Relaxed structures from a DFT study of interstitial N at the C core of the 90° Shockley partial in SiC (F-43m)

They can include metastable forms and reference structures, such as a clean host or a free molecule. Learned potentials proposed many of the starting structures, and made any amorphous part.

The defect in the dipole's cell (C288NSi288, charge +1), relaxed in r2SCAN:
577
Lattice="15.0888 -15.1411 0.0158 16.9147 15.1411 -0.0209 0 0 12.3218" pbc="T T T"
C 15.718 -12.925 0.025
Si 17.466 -12.283 0.021
C 12.055 -10.416 0.02
C 17.399 -10.395 0.012
Si 13.841 -9.777 0.017
C 8.441 -7.886 0.021
C 13.823 -7.883 0.01
Si 15.608 -7.254 0.007
Si 10.24 -7.242 0.008
C 15.642 -5.363 0.004
Si 22.703 -4.784 0.014
Si 6.602 -4.698 0.014
Si 12.086 -4.716 0.003
C 22.761 -2.885 0.014
C 27.856 -2.917 0.016
C 6.527 -2.806 0.01
Si 2.885 -2.197 0.021
Si 14.023 -2.198 0
C 2.633 -0.309 0.048
C 14.28 -0.314 0
C 29.394 -0.342 0.001
Si 0.837 0.323 0.029
Si 27.613 0.255 -0.005
Si 6.054 0.361 0.021
C 16.269 2.212 -0.006
C 27.27 2.151 0.028
Si 29.056 2.831 0.013
Si 12.819 2.901 -0.005
C 18.149 4.735 -0.004
C 23.542 4.678 0.022
C 12.864 4.768 -0.003
Si 25.349 5.33 0.011
Si 14.627 5.378 -0.002
Si 19.944 5.357 0
C 14.637 7.255 0.001
C 19.966 7.252 0
Si 11.106 7.853 0.005
Si 16.402 7.887 -0.001
Si 21.756 7.883 0.004
C 11.086 9.721 0.026
C 16.368 9.772 0
C 21.734 9.784 -0.003
Si 12.837 10.353 0.002
Si 18.133 10.407 -0.002
C 18.04 12.296 -0.002
Si 14.489 12.903 -0.001
Si 24.539 -2.308 0.147
Si 10.908 0.503 0.137
Si 23.519 2.763 0.063
C 25.133 -0.488 0.718
Si 8.811 0.507 1.167
C 26.627 -0.501 1.397
C 20.033 -10.365 1.531
C 16.491 -7.884 1.546
C 21.776 -7.88 1.533
Si 18.26 -7.251 1.543
Si 23.547 -7.296 1.541
C 12.963 -5.353 1.549
C 18.288 -5.368 1.539
C 23.544 -5.445 1.545
Si 20.06 -4.754 1.539
Si 9.366 -4.662 1.511
Si 14.766 -4.73 1.545
C 20.138 -2.867 1.529
C 14.868 -2.837 1.546
C 9.408 -2.734 1.451
Si 21.906 -2.271 1.54
Si 11.332 -2.152 1.527
Si 16.679 -2.204 1.537
C 22.134 -0.38 1.472
C 16.902 -0.316 1.531
Si 18.706 0.318 1.512
Si 30.195 0.311 1.546
C 3.266 2.229 1.542
C 13.641 2.221 1.536
C 18.941 2.204 1.529
C 8.447 2.321 1.466
Si 20.77 2.82 1.538
Si 4.986 2.905 1.52
Si 10.197 2.948 1.522
Si 15.416 2.851 1.537
C 15.492 4.737 1.538
C 20.838 4.716 1.542
C 26.241 4.664 1.546
C 10.219 4.798 1.532
Si 6.697 5.402 1.505
Si 11.988 5.382 1.537
Si 17.27 5.37 1.538
C 11.989 7.247 1.544
C 17.291 7.259 1.539
C 22.666 7.25 1.548
Si 13.75 7.872 1.542
Si 19.071 7.891 1.54
C 13.718 9.749 1.546
C 19.045 9.785 1.54
Si 15.47 10.393 1.541
Si 20.825 10.428 1.538
C 15.38 12.278 1.538
Si 17.121 12.928 1.537
C 16.903 14.82 1.539
C 13.059 -12.937 1.566
Si 14.823 -12.294 1.564
C 14.741 -10.406 1.556
Si 11.132 -9.803 1.56
Si 16.509 -9.771 1.552
C 11.129 -7.888 1.552
Si 12.929 -7.254 1.551
Si 7.544 -7.232 1.562
C 7.55 -5.3 1.551
Si 25.296 -4.846 1.604
C 3.832 -2.816 1.563
Si 26.984 -2.342 1.571
Si 5.615 -2.146 1.574
C 5.345 -0.258 1.62
C 11.749 -0.3 1.588
Si 3.493 0.343 1.576
Si 13.489 0.329 1.557
C 24.364 2.113 1.642
Si 26.27 2.73 1.566
Si 22.647 5.332 1.564
C 25.274 -3.004 1.68
Si 23.879 0.244 1.852
C 9.088 -0.277 2.893
Si 8.599 -2.105 3.024
C 29.294 -0.338 3.044
Si 21.313 0.269 3.01
Si 27.431 0.262 3.014
Si 7.578 2.947 3.016
C 7.58 4.803 3.04
C 15.72 -12.927 3.102
Si 17.47 -12.286 3.1
C 12.051 -10.423 3.097
C 17.397 -10.402 3.091
Si 13.837 -9.782 3.094
Si 19.15 -9.761 3.082
C 8.441 -7.887 3.1
C 13.822 -7.888 3.089
C 19.13 -7.888 3.081
Si 15.606 -7.257 3.086
Si 20.892 -7.277 3.075
Si 10.236 -7.232 3.088
C 15.641 -5.367 3.083
C 20.898 -5.418 3.076
C 10.255 -5.305 3.074
Si 22.663 -4.853 3.076
Si 12.077 -4.705 3.088
Si 17.424 -4.736 3.079
Si 6.654 -4.639 3.097
C 22.666 -3.027 3.063
C 27.856 -2.908 3.114
C 12.159 -2.806 3.097
C 17.523 -2.848 3.074
C 6.649 -2.672 3.097
Si 2.875 -2.2 3.097
Si 14.013 -2.191 3.09
Si 19.307 -2.223 3.068
C 2.634 -0.308 3.098
C 14.28 -0.307 3.113
C 19.522 -0.334 3.051
Si 0.836 0.322 3.088
Si 10.858 0.347 3.09
Si 16.079 0.326 3.088
C 11.011 2.238 3.057
C 16.273 2.213 3.077
C 21.643 2.157 3.089
C 27.247 2.16 3.079
C 5.824 2.352 3.072
Si 18.07 2.847 3.073
Si 29.04 2.821 3.076
Si 12.785 2.855 3.072
C 12.845 4.736 3.076
C 18.153 4.738 3.077
C 23.54 4.682 3.124
Si 25.35 5.328 3.091
Si 9.342 5.399 3.068
Si 14.616 5.363 3.077
Si 19.948 5.364 3.082
C 14.63 7.244 3.08
C 9.339 7.253 3.073
C 19.975 7.266 3.081
Si 11.108 7.845 3.09
Si 16.398 7.882 3.08
Si 21.77 7.906 3.085
C 11.093 9.699 3.11
C 16.365 9.769 3.079
C 21.764 9.827 3.079
Si 12.833 10.354 3.093
Si 18.13 10.405 3.078
C 18.034 12.294 3.075
Si 14.476 12.913 3.072
Si 24.346 -2.353 3.205
Si 6.017 0.501 3.221
Si 23.517 2.765 3.168
C 23.812 -0.519 3.611
Si 8.107 0.511 4.254
C 22.286 -0.513 4.372
C 13.044 -12.939 4.637
Si 14.815 -12.3 4.639
C 14.736 -10.41 4.635
C 20.03 -10.363 4.631
Si 11.151 -9.784 4.637
Si 16.505 -9.775 4.631
C 11.139 -7.877 4.628
C 16.487 -7.888 4.627
C 21.776 -7.88 4.615
Si 18.255 -7.257 4.621
Si 23.545 -7.287 4.627
Si 7.544 -7.234 4.64
Si 12.934 -7.25 4.628
C 12.968 -5.354 4.623
C 18.28 -5.377 4.619
C 23.54 -5.431 4.629
C 7.55 -5.305 4.637
Si 20.051 -4.772 4.613
Si 9.364 -4.665 4.626
Si 14.77 -4.731 4.623
C 20.121 -2.895 4.606
C 3.812 -2.834 4.631
C 14.878 -2.841 4.622
C 9.401 -2.736 4.622
Si 21.889 -2.34 4.583
Si 26.958 -2.27 4.636
Si 16.686 -2.205 4.617
Si 5.579 -2.147 4.634
C 26.719 -0.375 4.591
C 16.923 -0.319 4.618
Si 13.423 0.341 4.648
Si 18.719 0.317 4.597
Si 30.169 0.311 4.596
C 3.256 2.228 4.63
C 13.629 2.223 4.618
C 18.937 2.206 4.613
C 8.438 2.322 4.551
Si 15.413 2.849 4.615
Si 20.76 2.823 4.612
Si 26.341 2.803 4.641
Si 4.98 2.909 4.624
Si 10.192 2.903 4.596
C 15.489 4.736 4.618
C 20.834 4.72 4.623
C 26.277 4.705 4.626
C 10.214 4.77 4.604
Si 22.641 5.345 4.642
Si 6.698 5.399 4.591
Si 11.983 5.369 4.618
Si 17.269 5.368 4.618
C 11.99 7.233 4.624
C 17.289 7.256 4.62
C 22.663 7.258 4.63
Si 13.75 7.865 4.621
Si 19.069 7.887 4.621
C 13.723 9.74 4.623
C 19.04 9.779 4.618
Si 15.47 10.395 4.618
Si 20.818 10.42 4.619
C 15.381 12.285 4.612
Si 17.121 12.931 4.612
C 16.901 14.823 4.601
Si 25.297 -4.829 4.654
C 25.265 -2.967 4.685
Si 11.29 -2.154 4.652
C 5.168 -0.284 4.688
C 11.566 -0.268 4.695
Si 3.425 0.334 4.656
C 24.55 2.124 4.71
Si 24.933 0.234 4.81
C 7.827 -0.285 5.963
Si 21.482 0.257 6.022
Si 19.324 -2.224 6.141
Si 8.319 -2.139 6.096
C 19.614 -0.339 6.094
C 29.372 -0.336 6.146
Si 16.079 0.324 6.149
Si 27.557 0.274 6.132
C 21.683 2.154 6.124
C 5.875 2.257 6.148
Si 7.587 2.936 6.103
C 7.578 4.793 6.126
Si 9.343 5.389 6.143
C 9.34 7.247 6.149
Si 14.483 12.912 6.149
C 15.712 -12.927 6.182
Si 17.462 -12.286 6.18
C 12.056 -10.418 6.179
C 17.395 -10.398 6.172
Si 13.839 -9.779 6.177
Si 19.147 -9.744 6.163
C 8.443 -7.888 6.181
C 13.823 -7.884 6.171
C 19.133 -7.872 6.162
Si 15.607 -7.255 6.168
Si 20.9 -7.26 6.155
Si 10.241 -7.243 6.169
C 15.641 -5.364 6.166
C 20.915 -5.39 6.157
C 10.27 -5.331 6.154
Si 22.681 -4.803 6.164
Si 6.602 -4.697 6.176
Si 12.087 -4.716 6.164
Si 17.426 -4.736 6.16
C 22.715 -2.933 6.157
C 27.856 -2.911 6.161
C 6.527 -2.806 6.172
C 12.19 -2.824 6.161
C 17.53 -2.845 6.157
Si 24.452 -2.328 6.216
Si 2.881 -2.196 6.18
Si 14.025 -2.197 6.162
C 2.623 -0.309 6.204
C 14.284 -0.314 6.163
Si 0.821 0.321 6.18
Si 6.054 0.361 6.182
C 16.27 2.212 6.156
C 27.271 2.16 6.173
C 11.068 2.349 6.152
Si 18.069 2.845 6.151
Si 23.536 2.766 6.18
Si 29.053 2.828 6.167
Si 12.819 2.901 6.158
C 18.149 4.734 6.159
C 23.548 4.679 6.177
C 12.864 4.767 6.161
Si 25.355 5.327 6.168
Si 14.626 5.379 6.16
Si 19.945 5.355 6.162
C 14.636 7.257 6.162
C 19.966 7.251 6.164
Si 11.108 7.846 6.161
Si 16.401 7.889 6.16
Si 21.755 7.885 6.169
C 11.091 9.708 6.169
C 16.366 9.776 6.16
C 21.733 9.785 6.162
Si 12.836 10.357 6.156
Si 18.132 10.409 6.159
C 18.037 12.298 6.156
N 24.567 -0.57 6.307
Si 10.907 0.503 6.299
Si 8.81 0.507 7.33
C 9.408 -2.735 7.612
C 22.132 -0.379 7.646
C 8.447 2.322 7.628
C 13.056 -12.936 7.725
Si 14.821 -12.296 7.723
C 14.741 -10.406 7.717
C 20.033 -10.363 7.692
Si 11.137 -9.806 7.72
Si 16.509 -9.771 7.712
C 11.13 -7.89 7.712
C 16.491 -7.884 7.708
C 21.778 -7.874 7.694
Si 12.93 -7.254 7.712
Si 18.26 -7.251 7.703
Si 23.548 -7.286 7.703
Si 7.545 -7.237 7.723
C 12.964 -5.353 7.71
C 18.289 -5.368 7.701
C 23.547 -5.427 7.704
C 7.55 -5.303 7.712
Si 20.06 -4.755 7.696
Si 25.309 -4.838 7.723
Si 9.366 -4.664 7.672
Si 14.768 -4.73 7.707
C 25.296 -2.975 7.733
C 20.142 -2.869 7.693
C 3.829 -2.815 7.723
C 14.873 -2.836 7.707
Si 21.909 -2.274 7.686
Si 27.016 -2.31 7.719
Si 11.333 -2.152 7.688
Si 16.687 -2.204 7.696
Si 5.614 -2.145 7.734
C 26.98 -0.475 7.701
C 11.749 -0.3 7.749
C 16.924 -0.318 7.684
Si 23.939 0.224 7.666
Si 3.488 0.343 7.733
Si 13.49 0.329 7.717
Si 18.741 0.313 7.652
Si 30.188 0.31 7.703
C 24.397 2.063 7.739
C 3.264 2.23 7.702
C 13.642 2.221 7.698
C 18.953 2.198 7.684
Si 26.296 2.713 7.714
Si 20.784 2.804 7.683
Si 4.985 2.906 7.681
Si 10.197 2.949 7.684
Si 15.417 2.852 7.697
C 15.492 4.738 7.699
C 20.844 4.704 7.699
C 26.247 4.652 7.706
C 10.218 4.8 7.695
Si 22.653 5.318 7.721
Si 6.698 5.405 7.667
Si 11.987 5.384 7.699
Si 17.27 5.37 7.698
C 22.668 7.241 7.71
C 11.988 7.25 7.705
C 17.29 7.26 7.7
Si 13.749 7.876 7.702
Si 19.07 7.891 7.701
C 13.716 9.754 7.704
C 19.043 9.786 7.7
Si 15.467 10.398 7.7
Si 20.824 10.429 7.7
C 15.376 12.285 7.696
Si 17.118 12.931 7.695
C 16.9 14.822 7.696
C 5.342 -0.257 7.78
C 9.088 -0.277 9.054
Si 19.154 -9.757 9.243
C 19.136 -7.88 9.242
Si 15.609 -7.254 9.247
Si 20.899 -7.266 9.236
Si 10.236 -7.235 9.249
C 15.644 -5.364 9.245
C 20.91 -5.399 9.238
C 10.255 -5.307 9.235
Si 22.676 -4.83 9.241
Si 12.077 -4.705 9.249
Si 17.427 -4.734 9.24
C 22.708 -2.97 9.234
C 17.529 -2.846 9.238
Si 14.015 -2.191 9.249
Si 19.313 -2.222 9.228
Si 8.599 -2.105 9.184
C 19.526 -0.335 9.217
Si 0.837 0.323 9.248
Si 16.087 0.325 9.242
Si 21.302 0.279 9.158
C 11.011 2.239 9.218
C 16.277 2.212 9.234
C 5.823 2.354 9.233
Si 18.075 2.844 9.228
Si 29.053 2.83 9.242
Si 12.784 2.857 9.233
Si 7.578 2.95 9.177
C 12.844 4.739 9.238
C 18.155 4.735 9.235
C 7.581 4.807 9.201
Si 25.355 5.316 9.248
Si 9.343 5.404 9.229
Si 14.616 5.365 9.238
Si 19.951 5.358 9.238
C 14.629 7.247 9.24
C 9.339 7.262 9.234
C 19.976 7.262 9.239
Si 11.106 7.859 9.247
Si 16.397 7.883 9.24
Si 21.771 7.9 9.245
C 16.363 9.771 9.239
C 21.764 9.823 9.239
Si 18.128 10.406 9.239
C 18.032 12.295 9.235
Si 14.488 12.917 9.241
C 15.72 -12.926 9.263
Si 17.47 -12.284 9.261
C 12.058 -10.417 9.26
C 17.399 -10.399 9.252
Si 13.842 -9.778 9.256
C 8.441 -7.895 9.26
C 13.825 -7.885 9.251
Si 6.653 -4.641 9.258
C 27.863 -2.91 9.275
C 12.159 -2.807 9.257
C 6.648 -2.673 9.257
Si 24.463 -2.449 9.278
Si 2.874 -2.199 9.257
C 24.258 -0.596 9.266
C 2.634 -0.307 9.258
C 14.285 -0.307 9.269
C 29.37 -0.33 9.256
Si 10.858 0.347 9.251
Si 27.535 0.289 9.26
C 21.649 2.146 9.252
C 27.264 2.171 9.256
Si 23.534 2.711 9.307
C 23.552 4.643 9.274
C 11.088 9.724 9.259
Si 12.838 10.359 9.254
Si 6.016 0.503 9.381
C 23.579 -0.338 10.442
Si 8.107 0.512 10.414
C 22.164 -0.417 10.696
C 8.438 2.323 10.711
C 13.054 -12.934 10.809
Si 14.822 -12.295 10.805
C 14.741 -10.405 10.798
C 20.032 -10.359 10.792
Si 11.154 -9.78 10.799
Si 16.51 -9.77 10.793
C 11.139 -7.875 10.789
C 16.492 -7.883 10.788
C 21.78 -7.872 10.777
Si 18.261 -7.251 10.783
Si 23.548 -7.277 10.789
Si 7.543 -7.238 10.799
Si 12.935 -7.248 10.789
C 12.969 -5.353 10.784
C 18.29 -5.367 10.782
C 23.547 -5.414 10.793
C 7.549 -5.307 10.796
Si 20.062 -4.762 10.779
Si 25.306 -4.818 10.827
Si 9.363 -4.666 10.786
Si 14.77 -4.73 10.784
C 20.139 -2.874 10.775
C 3.812 -2.834 10.791
C 14.877 -2.841 10.782
C 9.4 -2.737 10.782
Si 21.91 -2.344 10.774
Si 26.984 -2.271 10.803
Si 11.289 -2.154 10.812
Si 16.684 -2.204 10.778
Si 5.579 -2.147 10.794
C 26.759 -0.379 10.79
C 5.168 -0.284 10.848
C 16.917 -0.318 10.777
Si 3.426 0.335 10.817
Si 13.425 0.341 10.805
Si 18.706 0.32 10.763
Si 30.216 0.315 10.785
C 3.258 2.23 10.791
C 13.63 2.223 10.777
C 18.936 2.205 10.772
Si 15.415 2.848 10.773
Si 20.757 2.824 10.776
Si 26.36 2.813 10.806
Si 4.981 2.912 10.785
Si 10.192 2.904 10.756
C 15.49 4.736 10.777
C 20.835 4.717 10.781
C 26.278 4.708 10.792
C 10.215 4.772 10.764
Si 22.646 5.326 10.798
Si 6.7 5.404 10.752
Si 11.981 5.375 10.778
Si 17.27 5.366 10.776
C 11.986 7.245 10.784
C 22.666 7.245 10.786
C 17.289 7.256 10.779
Si 13.75 7.867 10.783
Si 19.069 7.886 10.78
C 13.722 9.74 10.787
C 19.039 9.778 10.777
Si 15.471 10.393 10.782
Si 20.818 10.419 10.778
C 15.385 12.281 10.78
Si 17.127 12.93 10.779
C 16.929 14.824 10.777
C 25.284 -2.948 10.855
C 11.567 -0.269 10.854
C 24.56 2.128 10.9
Si 25.076 0.31 11.336
C 7.827 -0.285 12.123
Si 19.151 -9.74 12.325
C 19.139 -7.865 12.323
Si 20.907 -7.252 12.319
C 20.93 -5.373 12.321
C 10.269 -5.331 12.315
Si 17.426 -4.733 12.323
C 12.188 -2.824 12.322
C 17.527 -2.844 12.318
Si 19.314 -2.215 12.315
Si 8.32 -2.139 12.256
C 19.557 -0.328 12.285
Si 16.072 0.324 12.311
Si 21.371 0.286 12.283
C 21.655 2.167 12.303
C 5.875 2.257 12.309
C 11.068 2.348 12.311
Si 18.066 2.846 12.313
Si 7.588 2.936 12.263
C 7.579 4.794 12.286
Si 9.344 5.389 12.303
C 9.341 7.247 12.309
